Computed values

DFT (PBEsol) gives HfSnO4 (space group Cmmm) a shear modulus (Hill average) of 97.03 GPa, a Young's modulus (Hill average) of 252.0 GPa, a Poisson's ratio (Hill average) of 0.299, a longitudinal speed of sound in a polycrystal of 6.451 km/s and a transverse speed of sound in a polycrystal of 3.456 km/s. PET-OMat-S (machine-learned potential) predicts that SnHgZnGeP4 (space group No. 82) has a shear modulus (Hill average) of 36.02 GPa, a Young's modulus (Hill average) of 90.87 GPa, an elastic constant C11 of 95.73 GPa, an elastic constant C12 of 47.17 GPa, an elastic constant C13 of 48.19 GPa and an elastic constant C33 of 92.90 GPa. PET-OMAD-S+D3(BJ) (machine-learned potential) gives Li6S2Se (space group I4/mmm) a shear modulus (Hill average) of 33.63 GPa, a Young's modulus (Hill average) of 80.27 GPa, an elastic constant C11 of 89.49 GPa, an elastic constant C12 of 18.43 GPa, an elastic constant C13 of 23.05 GPa and an elastic constant C33 of 84.89 GPa. DFT (PBEsol) predicts that MgZnSi2P4 (space group Cm) has a shear modulus (Hill average) of 38.21 GPa, a Young's modulus (Hill average) of 98.96 GPa, a highest zone-centre vibration of the computed cell of 501.6 cm⁻¹, an energy of mixing from MgSiP2 and ZnSiP2 in the Cm structure of 12.88 meV/atom, a Poisson's ratio (Hill average) of 0.295 and a longitudinal speed of sound in a polycrystal of 6.816 km/s. SevenNet-0+D3(BJ) (machine-learned potential) gives GaNa3P2O8 (space group No. 12) a shear modulus (Hill average) of 46.56 GPa, a Young's modulus (Hill average) of 119.0 GPa, a Poisson's ratio (Hill average) of 0.278, a longitudinal speed of sound in a polycrystal of 6.573 km/s, a transverse speed of sound in a polycrystal of 3.647 km/s and an elastic Debye temperature of 541.6 K. MACE-MPA-0 (machine-learned potential) predicts that NiPtRu2 (space group No. 99) has a shear modulus (Hill average) of 126.5 GPa, a Young's modulus (Hill average) of 320.5 GPa, an elastic constant C11 of 442.6 GPa, an elastic constant C12 of 107.6 GPa, an elastic constant C13 of 165.9 GPa and an elastic constant C33 of 309.8 GPa. PET-MAD-S 1.6 (machine-learned potential) gives Al2ZnPtY (space group No. 107) a shear modulus (Hill average) of 28.68 GPa, a Young's modulus (Hill average) of 78.30 GPa, an elastic constant C11 of 112.4 GPa, an elastic constant C12 of 80.88 GPa, an elastic constant C13 of 91.28 GPa and an elastic constant C33 of 126.0 GPa. DFT (PBEsol) gives In3AlP3Bi (space group No. 8) a shear modulus (Hill average) of 23.80 GPa, a Young's modulus (Hill average) of 62.89 GPa, a Poisson's ratio (Hill average) of 0.321, a longitudinal speed of sound in a polycrystal of 4.148 km/s, a transverse speed of sound in a polycrystal of 2.128 km/s and an elastic Debye temperature of 237.7 K. EAM (force field) predicts that Ta3Pt (space group Pm-3n) has a shear modulus (Hill average) of 51.15 GPa, a Young's modulus (Hill average) of 140.0 GPa, an elastic constant C11 of 301.0 GPa, an elastic constant C12 of 115.0 GPa, an elastic constant C44 of 33.49 GPa and a Poisson's ratio (Hill average) of 0.368. DFT (PBEsol) gives InZn2Ni6Sc3 (space group No. 71) a shear modulus (Hill average) of 47.67 GPa, a Young's modulus (Hill average) of 128.3 GPa, a highest zone-centre vibration of the computed cell of 278.0 cm⁻¹, an energy of mixing from ScNi2In and ScNi2Zn in the Fm-3m structure of 9.146 meV/atom, a Poisson's ratio (Hill average) of 0.345 and a longitudinal speed of sound in a polycrystal of 5.225 km/s. SevenNet-0 (machine-learned potential) predicts that ZnNiSi (space group No. 131) has a shear modulus (Hill average) of 25.88 GPa, a Young's modulus (Hill average) of 72.45 GPa, an elastic constant C11 of 171.2 GPa, an elastic constant C12 of 73.11 GPa, an elastic constant C13 of 103.7 GPa and an elastic constant C33 of 195.8 GPa. MACE-MPA-0 (machine-learned potential) gives Pt5Hf (space group No. 65) a shear modulus (Hill average) of 80.32 GPa, a Young's modulus (Hill average) of 215.5 GPa, a Poisson's ratio (Hill average) of 0.342, a longitudinal speed of sound in a polycrystal of 4.113 km/s, a transverse speed of sound in a polycrystal of 2.017 km/s and an elastic Debye temperature of 266.7 K.